Computed values

r2SCAN gives ScGa3O6 [R-3] (remark: doubtful: it includes the strain energy of another functional's geometry) an energy of mixing from Ga2O3 and Sc2O3 in the R-3 structure of 23.68 meV/atom.